## Co(0001) with adsorbed C2H4 and no other surface species or termination layer, adsorbed without dissociation, 1.19/nm²
vdW-DF2 results
remark: the same calculation in r2SCAN+rVV10 missed its lab check
binding energy to the surface (negative if bound): -0.32 eV

## gas-phase reaction InMe3(NH2Me) → InMe3 + MeNH2
ωB97M-V//PBE0-D3(BJ) results
remark: this method missed its lab check
bond dissociation enthalpy (BDE) at 298 K: 71.7 kJ/mol
reaction Gibbs energy, Δ_rG, at T = 298 K and p = 1 bar: 27 kJ/mol
reaction Gibbs energy, Δ_rG, at T = 500 K and p = 1 bar: -5 kJ/mol
reaction Gibbs energy, Δ_rG, at T = 700 K and p = 1 bar: -36 kJ/mol

## Al3Sc (Pm-3m), free-standing 0.55 nm diameter [110] nanowire, 8 atoms per repeat, as Al6Sc2
DFT-r2SCAN results
broken-bond fraction of the ideal bulk-truncated structure (bulk bonds ≤ 3.47 Å): 46 %
undercoordinated atom fraction (as cut, before relaxation): 100 %

## ligand-dissociation step Rh(cyclo[CCHCHCHCH])(C2H4)2* ⟶ Rh(C2H4)2* + cyclo[CCHCHCHCH]* at the Rh(211) surface
rev-vdW-DF2 results
remark: this method missed its lab check; no saddle, and the path may rise further
proposed-path barrier height above the adsorbed initial state: 0.81 eV

## anatase TiO2 supercell of 8 formula units with 1 Zn and 1 W substituting for Ti, minimum-energy configuration among those examined, no residual stress, sp. gr. P-42m, anatase parent-cell axes (a ≤ b)
r²SCAN+rVV10 results
remark: not checked against measurements
unit cell parameter a: 3.780 Å
unit cell parameter b: 3.780 Å
unit-cell edge length c: 9.697 Å
volume per f.u.: 34.64 Å^3

## bare Ru(0001) slab, reaction HfI4 → HfI3* + I* at a full inhibitor layer of (dimethylamino)trimethylsilane (bound by SiMe3(NMe2) → SiC5H14N* + ½ H2; 1.9 per nm²), A = 1.57 nm² per cell
optB88-vdW//r²SCAN+rVV10 results
remark: not checked against measurements; other bonds change too; the inhibitors move aside, over an unknown barrier
energy change of reaction from isolated reactants to adsorbed products: -2.93 eV

## 4H-SiC, Si vacancy defect, 4H polytype, charge -2, spin 1, on the quasi-cubic site of Si, about Cs symmetry, nucleus: C with 3 Si at 1.83 Å, with the most spin
PBEsol on HSE06 geometries results
remark: not fully relaxed
isotropic ¹³C hyperfine coupling constant: 47.3 MHz
b(¹³C) (where A∥ = a + 2b): 22.6 MHz
Voronoi spin population of the atom: 0.529 electrons

## Ti(NH2)Cp adsorbed on N/Ti-terminated TiN(100)
rev-vdW-DF2 results
adsorbate net charge from Bader charge analysis: 0.06 e
work function shift on adsorption at 1 adsorbate per 1.07 nm²: -0.02 eV
highest harmonic wavenumber of the adsorbate: 3436 cm^-1

## In-Ga-O in the amorphous phase (In:Ga at. ratio 1:1), O atom (bonded to 2 In and 1 Ga; to 3 In and 1 Ga without the defect; 3.24 Å from the defect) at an O vacancy (charge 0; the missing O was bonded to 2 In and 1 Ga; nearest metals In at 1.6 Å, In at 1.8 Å, Ga at 2.2 Å, Ga at 3.6 Å and Ga at 3.7 Å)
DFT-r2SCAN results
remark: not checked against measurements; a learned potential made the glass; with the core hole its sign may differ
O 1s BE shift (initial state only) vs. mean O BE of the defect-free film: 0.48 eV
initial-state O 1s core-level binding energy shift relative to the same atom in the defect-free structure: -0.07 eV

## the reactant complex of the gas-phase oxidative addition Co(CO)2(NO) + CH3OH → CoH(CH3O)(CO)2(NO), singlet
PW6B95-D3(BJ)//ωB97X-D3(BJ) results
remark: not checked against measurements; spin-contaminated
enthalpy at 298 K with respect to the infinitely separated reactants: -55.7 kJ/mol

## ZnMe2 adsorbed on bare monoclinic ZrO2(-111), coverage 0.75 per nm², intact
ωB97M-V//r²SCAN+rVV10 results
remark: not checked against measurements
binding energy to the surface (negative if bound): -1.22 eV

## single-atom Bi on a suspended graphene sheet with a 4O-substituted divacancy rim, at its adsorption site
r²SCAN+rVV10 results
remark: this method missed its lab check
out-of-plane distance from the centre plane of the sheet: 3.24 Å